* Pt₂AgTe₃ (P3̄m1, trigonal), (0001) facet, 15.5-Å-thick slab: HSE06 (remark: doubtful) electron affinity 4.65 eV
* Zr3TiO8 (Cmmm), (100) surface, 10.1 Å film: LDA electron affinity 5.24 eV
* CdZn₃Se₂Te₂ (P3m1, trigonal), (112̄0) facet, 4.2-Å-thick slab: r²SCAN electron affinity 3.05 eV
* Pb3Sn2STe4 (R3m), (11-20) surface, 6.7 Å film: PBEsol electron affinity 4.11 eV
* BaPdO3 (C2/m), (100) surface, 9.7 Å film: PBEsol electron affinity 2.36 eV
* CuAlSTe (Cc), (010) surface, 7.9 Å film: PBEsol electron affinity 4.10 eV
* Ca₂SiS₄ (Fddd, orthorhombic), (010) facet, 11.9-Å-thick slab: r2SCAN+D3(BJ)-ATM electron affinity 3.10 eV
* LaBrI₂, S dopant on a Br site (S_{Br}) in a sheet, 1 of 8 replaced: HSE06 electron affinity 5.50 eV
* BaMg₂P₂O₈ (P3̄, trigonal), (101̄1) facet, 8.0-Å-thick slab: HISS electron affinity 1.25 eV
* Cs₃Rb₂CuSb₂ (R3̄m, rhombohedral), (101̄0) facet, 9.0-Å-thick slab: r²SCAN electron affinity 1.62 eV
* RbAu₂AsS₄ (I222, orthorhombic), (010) facet, 11.8-Å-thick slab: HISS electron affinity 3.50 eV
* BaAs2Te2Se6 (P-1), (110) surface, 4.3 Å film: vdW-DF-cx electron affinity 3.40 eV
* orthorhombic-I HfO2 (Pbca), (010) surface, 15.0 Å film: WC electron affinity 3.19 eV; vs observed: HfO2 (phase not stated): electron affinity = 2.5 eV
* K₂CdSnS₄ (I4̄2m, tetragonal), (001) facet, 10.1-Å-thick slab: r²SCAN electron affinity 5.52 eV
* TiGeTe₆ (C2/m, monoclinic), 2D form, N = 2 layers: r2SCAN+D3(BJ) electron affinity 4.38 eV
* Zr₂Pt₂AlBi (I4̄2d, tetragonal), (110) facet, 11.2-Å-thick slab: HISS+SOC electron affinity 3.92 eV
* Sr₂ScNbO₆ (P2₁/c, monoclinic), (010) facet, 5.7-Å-thick slab: r²SCAN electron affinity 1.45 eV
* FrCrSe₂ (R3̄m, rhombohedral), (112̄0) facet, 7.7-Å-thick slab: HSE06 electron affinity 2.60 eV
* SrGe2I6 (C2/m), sheet, 1 layer: vdW-DF2 electron affinity 4.05 eV
* Hf₂SnSSe₅ (Cm, monoclinic), 2D form, 1-layer-thick film: rVV10 electron affinity 5.78 eV
* KScSe2 (P-3m1), (11-20) surface, 13.7 Å film: LAK electron affinity 2.75 eV
* Sn3S3Se2Te (Cm), sheet, 1 layer: r2SCAN+D3(BJ) (remark: doubtful) electron affinity 5.51 eV
* Pb₂CdSTe₂ (P3̄m1, trigonal), (112̄0) facet, 13.0-Å-thick slab: r2SCAN+rVV10 (remark: doubtful: the cells may differ in a second way, such as a distortion that only some of them made, so their differences needn't come from the stated change) electron affinity 3.95 eV
* Mg₂CdZnSe₄ (Cm, monoclinic), (010) facet, 6.3-Å-thick slab: r2SCAN+D3(BJ) electron affinity 3.40 eV